First-principles data

Q: What does HSE06 + SOC give for holes in Sr2CaAs2 [Ibam]?
A: The maximum power factor divided by relaxation time at 300 K is 10 ×10¹⁰ W/(m K² s), the maximum power factor divided by relaxation time at 600 K is 26 ×10¹⁰ W/(m K² s) and the maximum power factor divided by relaxation time at 900 K is 37 ×10¹⁰ W/(m K² s).

Task: estimate the HSE06 + SOC result for electrons in YP3O9 [Cc].
Answer: maximum power factor divided by relaxation time at 300 K 3.1 ×10¹⁰ W/(m K² s), maximum power factor divided by relaxation time at 600 K 8.5 ×10¹⁰ W/(m K² s) and maximum power factor divided by relaxation time at 900 K 15 ×10¹⁰ W/(m K² s)

Task: estimate the HSE06 + SOC result for holes in Be2GeSiN4 [I-4].
Answer: S (900 K, doping 1e+18 cm⁻³) 795 μV/K, S (900 K, doping 1e+19 cm⁻³) 596 μV/K, S (900 K, doping 1e+20 cm⁻³) 399 μV/K and S (900 K, doping 1e+21 cm⁻³) 212 μV/K

Q: What does HSE06 + SOC give for Bi3AsS6 [P21/m]?
A: The undoped Seebeck coefficient at 600 K in the density-of-states scattering model is -786 μV/K and the undoped Seebeck coefficient at 900 K in the density-of-states scattering model is -535 μV/K.

Task: estimate the DFT-r2SCAN result for Ba3SrNb2O9 [P-3m1] (remark: has imaginary modes).
Answer: most negative phonon frequency -103 cm^-1 and highest lattice vibrational frequency 835 cm^-1

Q: What does DFT-r2SCAN give for ScGe2 [I41/amd]?
A: The plasma energy ħω_p is 5.1 eV, the r.m.s. band velocity at the Fermi level is 0.68 ×10⁶ m/s, the ω_log is 17 meV, the root-mean-square phonon energy ħω_2 weighted by electron–phonon coupling is 20 meV, the λ⟨ω²⟩ is 200 meV² and the phonon energy at 50% of the integrated e-ph coupling strength λ is 17 meV.

Q: What does DFT-r2SCAN give for Tm2Cu2In [P4/mbm]?
A: The superconducting critical temperature Tc at μ* = 0.10 without 4f magnetic moments is 2.0 K and the superconducting critical temperature Tc at μ* = 0.16 without 4f magnetic moments is 0.76 K.

Q: What does DFT-r2SCAN give for NiSi3P4 [I-42m] (for T = 300 K)?
A: The wavenumber below which vibrational modes carry 50% of the heat current is 82 cm^-1 and the wavenumber below which vibrational modes carry 90% of the heat current is 183 cm^-1.